First-principles data

| formula | space group | system | method | remark | substitution energy E_sub [eV] |
|---|---|---|---|---|---|
| Ta2Si (ditantalum silicide) | I4/mcm, #140 | Zn at the Si position, 1 of 8 replaced | r²SCAN | - | 1.45 |
| LaRhNiSnSb | Cmme, #67 | Bi at the Sb position, 1 of 6 replaced | MACE-MPA-0 (machine-learned potential) | - | 0.89 |
| Sr3Cu2Ga7 | C2/m | Zn substituting for Cu, 1 in 6 | HSE | - | 0.03 |
| RbNaMg2P2 | P4mm, #99 | Ba at the Rb position, 1 of 8 replaced | SOGGA | doubtful: it includes the strain energy of another functional's geometry | -0.36 |
| HfPdIn | P31m | Pb substituting for In, 1 in 9 | rev-vdW-DF2 | doubtful: it includes the strain energy of another functional's geometry | 1.05 |
| MgPd7As2Te2 | I4/mmm, #139 | P at the As position, 1 of 4 replaced | MACE-MPA-0 (machine-learned potential) | - | -0.27 |
| Ti5RhPd4 | P4/mmm, #123 | W at the Ti position (site 3 of 3), 1 of 20 replaced | PET-OMat-S (machine-learned potential) | - | 1.49 |
| CuO (copper monoxide) | P42/mmc, #131 | Br at the O position, 1 of 16 replaced | GGA-PBEsol | doubtful: a missing or small moment may come from starting with too little spin, or none | 2.53 |
| ordered ZnS0.25Te0.75 | P3m1, #156 | Au at the Zn position (site 4 of 4), 1 of 16 replaced | GGA-PBEsol | - | 1.19 |
| Ti3Se | P1, #1 | S at the Se position, 1 of 8 replaced | HSE | - | -0.66 |
| Au4Si | C2221 | Sn substituting for Si, 1 in 6 | MACE-MPA-0 (machine-learned potential) | doubtful | 0.39 |
| Cd4HgS3Se2 | Cm | Zn substituting for Cd (next to 4 Se), 1 in 12 | r²SCAN | - | -0.21 |
| ordered AlP0.25As0.75 | Pmn21, #31 | Zn at the Al position (site 3 of 4), 1 of 16 replaced | r2SCAN+D3(BJ)-ATM | doubtful: it includes the strain energy of another functional's geometry | 1.63 |
| Rb2NaTlF6 | Fm-3m, #225 | Sn at the Tl position, 1 of 4 replaced | MACE-MPA-0 (machine-learned potential) | - | -3.21 |
| ZnGeAs2 | P-4m2 | Bi substituting for Ge, 1 in 8 | LDA | doubtful: it includes the strain energy of another functional's geometry | 1.00 |
| Ti2C | I41/amd | Ge substituting for C, 1 in 8 | LDA | doubtful: it includes the strain energy of another functional's geometry | 3.19 |